Computed values

We ran ωB97M-V/C-PCM//B3LYP-D4 on Ge–Ge bond scission in GeH(OH)₂-GeH₃ (Ge cluster model) by aqueous HF₂⁻ in the presence of NH₄⁺ (associative route in 1 M pre-associated etchant with 3 extra explicit solvent waters) (remark: this method missed its lab check) and found that its Gibbs free energy of the reactant complex relative to the separated reactants at 25 °C is 15.2 kJ/mol, its G_rel of the 1st TS (forming Ge–F bond, 25 °C, zero at separated reactants) is 42.8 kJ/mol, its Gibbs free energy at 25 °C of adduct intermediate Int1 referenced to the infinitely separated reactants is 37.2 kJ/mol, its Gibbs free energy ΔG at 25 °C of the second transition state, in which the Ge–Ge bond breaks, referenced to infinitely separated reactants is 127.2 kJ/mol, its Gibbs energy of the 2nd intermediate with respect to the infinitely separated reactants at 25 °C (bond ruptured, new group attached to the centre) is 129.9 kJ/mol and its Gibbs free energy of TS3 (H transfer) relative to the separated reactants at 25 °C is 122.8 kJ/mol.
We ran ωB97M-V/SMD//B3LYP-D4 on the aqueous cleavage of the Ga-O bond of GaF2(H2O)-OGa(OH)2(H2O) (a cluster model of Ga2O3) by H2O2 (keeping its O-O bond) (3 further explicit waters, etchant at 1 mol/L, a path on which the metal first binds the new group) (remark: this method missed its lab check; includes the metal's uptake of water; the metal may hold too few waters; forms with a further bridge, which can be much lower, were left out) and found that its Gibbs free energy of the reactant complex relative to the separated reactants at 25 °C is -30.3 kJ/mol, its activation free energy ΔG‡ from the isolated reactants to TS1 at 25 °C (H transfer with formation of the Ga-O bond) is 2.8 kJ/mol, its relative Gibbs energy ΔG of the intermediate (bond uncleaved, incoming non-water group bound to the metal, 25 °C, separated reactants as zero) is -22.0 kJ/mol, its ΔG(isolated reactants → transition state 2) for cleavage of the Ga–O bond at 25 °C is 13.5 kJ/mol and its Gibbs free energy change from the separated reactants to the product complex at 25 °C is -3.8 kJ/mol.
We ran PBE0-D3(BJ)/SMD//B3LYP-D4 on H₂PO₄⁻-mediated Sn–O bond scission in the SnO₂ model cluster Sn(OH)₃-OSn(OH)₃ in water (3 additional explicit waters, etchant concentration 1 mol/L, via initial coordination of the entering group to the metal) (remark: this method missed its lab check; includes the metal's uptake of water; the metal may hold too few waters; forms with a further bridge, which can be much lower, were left out) and found that its Gibbs free energy of the reactant complex relative to the separated reactants at 25 °C is -81.9 kJ/mol, its G_rel of the 1st TS (forming Sn–O bond, 25 °C, zero at separated reactants) is -71.8 kJ/mol, its relative Gibbs energy ΔG of the intermediate (bond uncleaved, incoming non-water group bound to the metal, 25 °C, separated reactants as zero) is -107.3 kJ/mol and its Gibbs free energy change from the separated reactants to the product complex at 25 °C is -75.5 kJ/mol.
When Si–O bond cleavage in Si(OH)₂F-OSi(OH)₃ (a cluster model of SiO₂) by F⁻ in aqueous solution (with 2 extra explicit water molecules and 1 M etchant, via an associative route) is calculated with PBE0-D3(BJ)/SMD//B3LYP-D4 (remark: this method missed its lab check), the Gibbs free energy of the reactant complex relative to the separated reactants at 25 °C is -28.5 kJ/mol, the G_rel of the 1st TS (forming Si–F bond, 25 °C, zero at separated reactants) is -2.7 kJ/mol, the ΔGIM relative to the sum of the isolated reactants (adduct intermediate, T = 25 °C) is -21.1 kJ/mol, the ΔG(isolated reactants → transition state 2) for cleavage of the Si–O bond at 25 °C is 36.1 kJ/mol and the Gibbs free energy change from the separated reactants to the product complex at 25 °C is -16.4 kJ/mol.
When the splitting in aqueous solution, by the F⁻ anion with the NH₄⁺ cation, of the Si–N bond in the Si(NH₂)F₂-N(SiH₃)₂ cluster used to model silicon nitride (associative route in 1 M pre-associated etchant with 3 extra explicit solvent waters) is calculated with r²SCAN-D4/SMD//B3LYP-D4 (remark: this method missed its lab check), the Gibbs free energy of the reactant complex relative to the separated reactants at 25 °C is 23.2 kJ/mol, the Gibbs free energy at 25 °C of adduct intermediate Int1 referenced to the infinitely separated reactants is -14.0 kJ/mol, the Gibbs energy ΔG of transition state 2 (transfer of hydrogen) relative to the infinitely separated reactants at 25 °C is -4.8 kJ/mol, the Gibbs energy ΔG of the 2nd intermediate (addition complex) relative to the infinitely separated reactants at 25 °C is -8.2 kJ/mol, the ΔG‡ of TS3 for Si–O formation with H transfer at 25 °C, measured from the separated reactants is 7.1 kJ/mol and the relative free energy ΔG of the adduct INT3 at 25 °C with the separated reactants as reference is -48.9 kJ/mol.
When the aqueous cleavage of the Sn-O bond of Sn(OH)3-OSn(OH)3 (a cluster model of SnO2) by HF2⁻ (4 further explicit waters, etchant at 1 mol/L, a path on which the metal first binds the new group) is calculated with r²SCAN-D4/SMD//B3LYP-D4 (remark: this method missed its lab check; includes the metal's uptake of water; the metal may hold too few waters; forms with a further bridge, which can be much lower, were left out), the Gibbs free energy of the reactant complex relative to the separated reactants at 25 °C is -114.6 kJ/mol, the activation free energy ΔG‡ from the isolated reactants to TS1 at 25 °C (H transfer with formation of the Sn-F bond) is -88.3 kJ/mol, the ΔG(INT1) at 25 °C relative to separated reactants (scissile bond intact, incoming non-water ligand coordinated to the metal) is -150.0 kJ/mol, the Gibbs free energy ΔG at 25 °C of the second transition state, in which the Sn–F bond forms and hydrogen is transferred, referenced to infinitely separated reactants is -109.3 kJ/mol, the Gibbs energy of the 2nd intermediate with respect to the infinitely separated reactants at 25 °C (bond retained, new group other than water coordinated to the metal) is -167.9 kJ/mol and the free energy of the third transition state (Sn-O bond breaking) with respect to the isolated reactants at 25 °C is -112.8 kJ/mol.
When the aqueous cleavage of the Si-Ge bond of SiH(OH)2-GeH3 (a cluster model of SiGe) by NH2O⁻ (3 further explicit waters, etchant at 1 mol/L, associative path) is calculated with ωB97M-V/SMD//B3LYP-D4 (remark: this method missed its lab check), the Gibbs free energy of the reactant complex relative to the separated reactants at 25 °C is -27.9 kJ/mol, the G_rel of the 1st TS (forming Si–O bond, 25 °C, zero at separated reactants) is 13.6 kJ/mol, the Gibbs free energy at 25 °C of adduct intermediate Int1 referenced to the infinitely separated reactants is -13.0 kJ/mol, the ΔG(isolated reactants → transition state 2) for cleavage of the Si–Ge bond at 25 °C is -9.6 kJ/mol, the Gibbs energy of the 2nd intermediate with respect to the infinitely separated reactants at 25 °C (bond ruptured, new group attached to the centre) is -48.1 kJ/mol and the Gibbs free energy of TS3 (H transfer) relative to the separated reactants at 25 °C is -32.8 kJ/mol.
When the aqueous oxidation of the Si-Si bond of SiH(OSiH3)2-SiH3 (a cluster model of silicon's native oxide) by H2SO5 (3 extra explicit H2O, preassociated etchant at 1 mol/L, concerted oxidation) is calculated with ωB97M-V/C-PCM//B3LYP-D4 (remark: this method missed its lab check), the Gibbs free energy of the reactant complex relative to the separated reactants at 25 °C is 32.1 kJ/mol, the ΔG‡ (separated-reactant reference), 2 Si-O bonds form while Si-Si and O-O break and 2 H transfer, 25 °C is 102.4 kJ/mol and the Gibbs free energy change from the separated reactants to the product complex at 25 °C is -526.4 kJ/mol.
When Si–N bond cleavage in Si(CH₃)(OH)₂-NHSiH₃ (a cluster model of SiCN) by aqueous F⁻ in the presence of NH₄⁺ (associative route in 1 M pre-associated etchant with 3 extra explicit solvent waters) is calculated with PBE0-D3(BJ)/SMD//B3LYP-D4 (remark: this method missed its lab check), the Gibbs free energy of the reactant complex relative to the separated reactants at 25 °C is 13.2 kJ/mol, the G_rel of the 1st TS (forming Si–F bond, 25 °C, zero at separated reactants) is 60.4 kJ/mol, the Gibbs free energy at 25 °C of adduct intermediate Int1 referenced to the infinitely separated reactants is 45.2 kJ/mol, the Gibbs energy ΔG of transition state 2 (transfer of hydrogen) relative to the infinitely separated reactants at 25 °C is 56.9 kJ/mol, the Gibbs energy ΔG of the 2nd intermediate (addition complex) relative to the infinitely separated reactants at 25 °C is 35.5 kJ/mol and the free energy of the third transition state (Si-N bond breaking) with respect to the isolated reactants at 25 °C is 36.8 kJ/mol.
When the aqueous cleavage of the Si-O bond of Si(OH)2-O in the ring Si(OH)2O(SiH2O)2 (a cluster model of strained SiO2) by HO2⁻ (keeping its O-O bond) (with 3 extra explicit water molecules and 1 M etchant, via an associative route) is calculated with ωB97M-V/SMD//B3LYP-D4 (remark: this method missed its lab check), the Gibbs free energy of the reactant complex relative to the separated reactants at 25 °C is -21.8 kJ/mol, the G_rel of the 1st TS (forming Si–O bond, 25 °C, zero at separated reactants) is 23.9 kJ/mol, the ΔGIM relative to the sum of the isolated reactants (adduct intermediate, T = 25 °C) is -3.8 kJ/mol, the ΔG(isolated reactants → transition state 2) for cleavage of the Si–O bond at 25 °C is 29.7 kJ/mol and the Gibbs free energy change from the separated reactants to the product complex at 25 °C is -11.9 kJ/mol.
When Si–O bond cleavage in Si(OSiH₃)F₂-OSiH₃ (a cluster model of SiO₂) by F⁻ in aqueous solution (with 2 extra explicit water molecules and 1 M etchant, via an associative route) is calculated with ωB97M-V/SMD//B3LYP-D4 (remark: this method missed its lab check), the Gibbs free energy of the reactant complex relative to the separated reactants at 25 °C is 32.7 kJ/mol, the Gibbs free energy at 25 °C of adduct intermediate Int1 referenced to the infinitely separated reactants is -27.0 kJ/mol, the Gibbs free energy of TS2 (Si–O bond formation) relative to the separated reactants at 25 °C is 0.1 kJ/mol, the Gibbs energy ΔG of the 2nd intermediate (addition complex) relative to the infinitely separated reactants at 25 °C is -2.4 kJ/mol, the free energy of the third transition state (2 hydrogen transfers) relative to the isolated reactants at 25 °C is 37.7 kJ/mol and the relative free energy ΔG of the adduct INT3 at 25 °C with the separated reactants as reference is 21.4 kJ/mol.
We ran LC-ωPBE-D3(BJ)/SMD//B3LYP-D4 on the aqueous cleavage of the Si-N bond of SiF3-N(SiH3)2 (a cluster model of silicon nitride) by HF2⁻ (4 further explicit waters, etchant at 1 mol/L, associative path) (remark: this method missed its lab check) and found that its Gibbs free energy of the reactant complex relative to the separated reactants at 25 °C is 25.4 kJ/mol, its G_rel of the 1st TS (forming Si–F bond, 25 °C, zero at separated reactants) is 28.1 kJ/mol, its Gibbs free energy at 25 °C of adduct intermediate Int1 referenced to the infinitely separated reactants is -20.2 kJ/mol, its Gibbs free energy ΔG at 25 °C of the second transition state, in which the Si–F bond forms and hydrogen is transferred, referenced to infinitely separated reactants is 12.4 kJ/mol, its Gibbs energy ΔG of the 2nd intermediate (addition complex) relative to the infinitely separated reactants at 25 °C is -12.0 kJ/mol and its free energy of the third transition state (2 hydrogen transfers) relative to the isolated reactants at 25 °C is -2.3 kJ/mol.